DFT results

When hydroxylated α-quartz SiO2(0001) (9.7 geminal silanols per nm²) with 3.5 OH per nm² exchanged for Cl (1.44 nm² cell) is calculated with r²SCAN+rVV10 (remark: from a provisional projection), the mean Cl-Si ICOHP (added Cl bonded to 1 Si) is -8.14 eV and the mean Cl-Si bond order ICOBI (added Cl bonded to 1 Si) is 0.89.

We ran r²SCAN+rVV10 on amorphous Si3N4 with NH2 and NH (rearranged, 3.4 HCl adsorbed per nm²) (1.16 nm² cell) (remark: a rebuilt layer, which a real surface needn't reach; from a provisional projection; one patch of a glass that a learned potential made) and found that its mean Cl-Si ICOHP (added Cl bonded to 1 Si) is -7.20 eV and its mean Cl-Si bond order ICOBI (added Cl bonded to 1 Si) is 0.81.

We ran r²SCAN+rVV10 on 4H-SiC(0001), with one H on each top Si atom, after adsorbing 6.1 HCl per nm² (0.98 nm² cell) (remark: a rebuilt layer, which a real surface needn't reach; from a provisional projection; on the hexagonally stacked one of this polytype's two terraces) and found that its mean Cl-Si ICOHP (added Cl bonded to 1 Si) is -7.37 eV and its mean Cl-Si bond order ICOBI (added Cl bonded to 1 Si) is 0.88.

We ran r²SCAN+rVV10 on Si0.5Ge0.5(100)(2×1) with one H per dimer atom, after H-to-Cl exchange of 3.3 H/nm² (1.23 nm² cell) (remark: from a provisional projection; one random arrangement of the alloy) and found that its mean Cl-Si ICOHP (added Cl bonded to 1 Si) is -7.03 eV and its mean Cl-Si bond order ICOBI (added Cl bonded to 1 Si) is 0.89.